Computed values

compound; space group; functional; result; measured
Ag6SbAsS6; R3; r2SCAN; "crystallographic density D_x 5.51 g/cc; energy relative to the most stable decomposition products 7 meV/atom; E_coh 3.07 eV per atom"; -
K2MgH4; I4/mmm; r2SCAN; "crystallographic density D_x 1.62 g/cc; energy relative to the most stable decomposition products -6 meV/atom"; -
BaSbO3Se; R-3; r2SCAN; "crystallographic density D_x 4.85 g/cc; energy relative to the most stable decomposition products 45 meV/atom; E_coh 4.52 eV per atom"; -
InNi2Lu; Fm-3m; r2SCAN; "crystallographic density D_x 10.52 g/cc; energy relative to the most stable decomposition products 54 meV/atom; E_coh 4.42 eV per atom; DOS at the Fermi level 0.58 per eV per atom"; -
La3NaS4; Pm-3m; r2SCAN+rVV10; "crystallographic density D_x 4.74 g/cc; energy relative to the most stable decomposition products -13 meV/atom; E_coh 5.58 eV per atom; DOS at the Fermi level 0.27 per eV per atom"; -
ε-NbN; P63/mmc; r2SCAN; "crystallographic density D_x 8.25 g/cc; energy relative to the most stable decomposition products -99 meV/atom; E_coh 6.94 eV per atom; DOS at the Fermi level 0.13 per eV per atom"; "NbN (fcc, Fm-3m): density 8.4 g/cm³ (298 K); NbN (phase not stated): cohesive energy 347 kcal/mol"
CaHf2S4; C2/m; r2SCAN; "crystallographic density D_x 5.68 g/cc; E_coh 5.70 eV per atom; DOS at the Fermi level 0.428 per eV per atom"; -
TlGeI2Cl; Cmc2_1; r2SCAN+rVV10; "crystallographic density D_x 5.57 g/cc; energy relative to the most stable decomposition products 16 meV/atom; E_coh 2.80 eV per atom"; -